According to PBE+D3(BJ), BiSbTe2Se (#160) has a formation energy from the elements of -0.22 eV per atom.

At the WC level, MgCdSSe (P3m1) (remark: doubtful: it includes the strain energy of another functional's geometry) shows a formation energy from the elements of -0.95 eV per atom.

According to PET-OMat-S (machine-learned potential), a free-standing 2D crystal of GeSb2STe3 (#160) (1 monolayer) (remark: doubtful: it includes the strain energy of another functional's geometry) has a formation energy from the elements of -0.10 eV per atom.

According to MACE-MPA-0 (machine-learned potential), ordered Mg0.5Zn0.5Al2S4 (#216) has a formation energy from the elements of -1.10 eV per atom.

At the DFT (PBE) level, tetragonal Fe2BaAs2 (#139) (remark: doubtful) shows a formation energy from the elements of -0.56 eV per atom.

According to SevenNet-0 (machine-learned potential), YScAl4N6 (Cm) has a formation energy from the elements of -1.49 eV per atom.

According to MACE-MPA-0 (machine-learned potential), Au4O3S3 (#5) has a formation energy from the elements of -0.03 eV per atom.

At the rVV10 level, WSiC2 (P3m1) (remark: doubtful: it includes the strain energy of another functional's geometry) shows a formation energy from the elements of 0.20 eV per atom.

According to DFT (PBEsol), ordered Mg0.5Zn0.5O (#166) has a formation energy from the elements of -2.06 eV per atom.

At the MACE-MPA-0+D3(BJ) (machine-learned potential) level, NaSc2AgO4 (C2/m) shows a formation energy from the elements of -2.72 eV per atom.

At the r2SCAN meta-GGA level, FeTeSe (#31) (remark: doubtful: it includes the strain energy of another functional's geometry) shows a formation energy from the elements of -0.16 eV per atom.

At the DFT (PBEsol) level, LiS (#194) shows a formation energy from the elements of -0.97 eV per atom.

At the r²SCAN+rVV10 level, ZnBe3SSe3 (#160) shows a formation energy from the elements of -0.96 eV per atom.

At the DFT-LDA level, ordered Sc0.5Al0.5N (#156) (remark: doubtful: it includes the strain energy of another functional's geometry) shows a formation energy from the elements of -1.76 eV per atom.

At the PET-MAD-S 1.6+D3(BJ) (machine-learned potential) level, SrSbSe2F (#129) shows a formation energy from the elements of -1.93 eV per atom.

According to DFT-LDA, BPS4 (#82) has a formation energy from the elements of -0.44 eV per atom.

According to SevenNet-0 (machine-learned potential), pyrochlore Sn2Bi2O7 (#227) has a formation energy from the elements of -1.52 eV per atom.

According to PET-OMat-S (machine-learned potential), TaCrC2 (#174) has a formation energy from the elements of 0.12 eV per atom.

As measured, Sc2O3 (C-type, Ia-3) has a formation enthalpy of -1906 kJ/mol. At the rev-vdW-DF2 level, Sc2O3 (#12) (remark: doubtful: it includes the strain energy of another functional's geometry) shows a formation energy from the elements of -3.72 eV per atom.

According to DFT (PBE), ordered In0.5Ga0.5Se (#12) (remark: doubtful: it includes the strain energy of another functional's geometry) has a formation energy from the elements of -0.46 eV per atom.

At the r²SCAN+D3(BJ) level, ordered CsBr0.5I0.5 (#123) (remark: doubtful: it includes the strain energy of another functional's geometry) shows a formation energy from the elements of -2.09 eV per atom.

At the DFT-LDA level, ordered PbSe0.5S0.5 (#123) (remark: doubtful: it includes the strain energy of another functional's geometry) shows a formation energy from the elements of -0.53 eV per atom.

According to DFT (PBEsol), SnGe2Si9 (#8) has a formation energy from the elements of 0.05 eV per atom.

At the SevenNet-l3i5 (machine-learned potential) level, Al5GaSb6 (#6) shows a formation energy from the elements of -0.17 eV per atom.